Calculations on a disordered solid solution of HfxMg1−xB2 (x = 0.5) (space group P6/mmm) with r²SCAN yield a mean atomic volume of 9.8 Å3/atom.
Calculations on ordered CaBr1.5Cl0.5 (space group P-3m1) with r²SCAN+rVV10 yield a mean atomic volume of 31.2 Å3/atom.
Calculations on a disordered solid solution of HfTaSi (space group I4/mcm) with r²SCAN yield a mean atomic volume of 17.1 Å3/atom.
With r²SCAN+rVV10, we obtain for a disordered solid solution of Ba3Bi0.75Sb0.25N (space group P63/mmc) a mean atomic volume of 33.2 Å3/atom.
Calculations on a disordered solid solution of Ni2Si0.625Ge0.375O4 (space group Fd-3m) with r²SCAN+U yield a mean atomic volume of 9.6 Å3/atom.
Calculations on ScRhSi (space group Pnma) with r²SCAN yield a mean atomic volume of 15.9 Å3/atom.
With r²SCAN, we obtain for AlVO4 (space group I-4) a mean atomic volume of 20.4 Å3/atom.
With r²SCAN+rVV10, we obtain for a disordered solid solution of HgxMg1−xS (x = 0.891) (space group F-43m) a mean atomic volume of 25.2 Å3/atom.
With r²SCAN+rVV10, we obtain for a disordered solid solution of Bi4Sb4Te9 (space group R-3m) a mean atomic volume of 33.8 Å3/atom.
With r²SCAN, we obtain for a disordered solid solution of ScxY1−xAlO3 (x = 0.875) (space group Pnma) a mean atomic volume of 9.4 Å3/atom.
With r²SCAN, we obtain for Gd2ZnO4 (space group C2/m) a mean atomic volume of 14.7 Å3/atom.
With r²SCAN, we obtain for a disordered solid solution of MgGexSi1−xAs2 (x = 0.125) (space group I-42d) a mean atomic volume of 23.5 Å3/atom.
Calculations on chalcopyrite-type CuPN2 with r²SCAN yield a mean atomic volume of 9.6 Å3/atom.
Calculations on PdGeBi (space group C2/m) with r²SCAN+rVV10 yield a mean atomic volume of 22.2 Å3/atom.
With r²SCAN+rVV10, we obtain for VBi (space group Pmma) a mean atomic volume of 22.9 Å3/atom.
With r²SCAN+rVV10, we obtain for HfSe5 (space group Cmcm) a mean atomic volume of 26.0 Å3/atom.